First-principles data

r2SCAN predicts that cubic K4Ga4Sn12Ge7 in P-43n, #218 has a theoretical density of 5.05 g/cm^3, an energy relative to competing phases of -11 meV atom⁻¹ and a cohesive energy of 3.18 eV per atom.
r2SCAN predicts that monoclinic CsGaTe2 in C2/c, #15 has an ion-clamped dielectric constant (r²SCAN) of 5.21.
r2SCAN+rVV10 gives the (1 1 1) monoclinic Ag2HgGeTeSe3 surface in Cm, #8 a surface energy γ of 0.4 J m-2.
r2SCAN gives the (110) surface of RbBaYWO6 in P42/mmc a surface energy γ of 1.0 J m-2.
r2SCAN predicts that trigonal TiV2C3 in P-3m1, #164 (spin-orbit: if heavy) has an α²F-weighted log-average phonon energy from r2SCAN, including any correction for SOC of 32.0 meV, a clean-limit λL (r2SCAN, SOC-corrected where applicable) of 61 nm, a coherence length ξ of the defect-free superconductor from r2SCAN, with any correction for spin-orbit interaction of 21 nm, a relative spread of the superconducting gap over the Fermi surface (r2SCAN, with any SOC correction) of 39 % and a λ × mean-squared phonon energy from r2SCAN (SOC correction included, if any) of 1423 meV².
r2SCAN predicts that the (1 1 1) cubic TiMnFeSi surface in F-43m, #216 has a surface energy γ of 1.9 J m-2.
anisotropic Eliashberg theory in r2SCAN gives Nb4CAs3 in P63/mmc (spin-orbit: if heavy) a superconducting transition temperature from anisotropic Eliashberg theory in r2SCAN, including any correction for spin-orbit coupling of 0.0 K.
r2SCAN gives β-elemental gallium a formation energy of 0.1 eV per atom.